Simulation summary

harmonic transition-state theory on optB88-vdW//rev-vdW-DF2 gives the reaction BHF2* → BF2* + H* on Mo(110) (remark: the same calculation in rev-vdW-DF2 missed its lab check on barriers) a decadic logarithm of the forward rate coefficient in s⁻¹ at 200 °C of 12.2, a decadic logarithm of the forward rate coefficient in s⁻¹ at 300 °C of 12.5, a decadic logarithm of the forward rate coefficient in s⁻¹ at 400 °C of 12.7, a base-10 logarithm of the per-site reverse rate constant in s⁻¹ at 300 °C and unit coverages of 11.1 and a log10 γ at 300 °C, γ = reaction probability per gas-surface collision of 0.0.

harmonic transition-state theory on r2SCAN+rVV10//rev-vdW-DF2 predicts that the reaction CH3OH* → CH3* + OH* on Ru(0001) (remark: the same calculation in rev-vdW-DF2 missed its lab check on barriers) has a decadic logarithm of the forward rate coefficient in s⁻¹ at 200 °C of -4.8, a decadic logarithm of the forward rate coefficient in s⁻¹ at 300 °C of -1.6, a decadic logarithm of the forward rate coefficient in s⁻¹ at 400 °C of 0.7, a base-10 logarithm of the per-site reverse rate constant in s⁻¹ at 300 °C and unit coverages of -11.9 and a log10 γ at 300 °C, γ = reaction probability per gas-surface collision of -10.0.